Computed values

1. 4-atom Zn cluster on TiN(111) terminated by a complete O layer at the positions of the next N layer, minimum-energy surface-parallel geometry: r2SCAN+rVV10 (remark: an idealized termination) shortest intracluster Zn–Zn distance 2.39 Å, nearest-neighbor distance to a surface O atom 2.00 Å, total Bader charge of the cluster 1.59 e, cluster net spin magnetic moment from Hirshfeld analysis 0.0 μ_B, metal–support adhesion energy of the whole cluster, with the free cluster held in its adsorbed shape (positive if bound) 4.09 eV
2. Zn_n cluster (n = 5) adsorbed on a 1T-phase HfS2 monolayer, minimum-energy surface-parallel geometry: r2SCAN+rVV10 shortest intracluster Zn–Zn distance 2.41 Å, nearest-neighbor distance to a surface S atom 2.44 Å, total Bader charge of the cluster 1.44 e, cluster net spin magnetic moment from Hirshfeld analysis 0.0 μ_B, metal–support adhesion energy of the whole cluster, with the free cluster held in its adsorbed shape (positive if bound) 3.87 eV
3. cluster of 2 Zn atoms on Cu(100), lowest-energy non-flat-lying structure: r2SCAN+rVV10 shortest intracluster Zn–Zn distance 2.51 Å, nearest-neighbor distance to a surface Cu atom 2.43 Å, total Bader charge of the cluster 0.23 e, cluster net spin magnetic moment from Hirshfeld analysis 0.0 μ_B, metal–support adhesion energy of the whole cluster, with the free cluster held in its adsorbed shape (positive if bound) 2.31 eV
4. Zn 5-atom cluster on dimerized Si(100)-(2×1) carrying a single H on every dimer atom, lowest-energy non-flat-lying structure: r2SCAN+rVV10 shortest intracluster Zn–Zn distance 2.57 Å, nearest-neighbor distance to a surface H atom 2.75 Å, total Bader charge of the cluster 0.27 e, cluster net spin magnetic moment from Hirshfeld analysis 0.0 μ_B, metal–support adhesion energy of the whole cluster, with the free cluster held in its adsorbed shape (positive if bound) 0.99 eV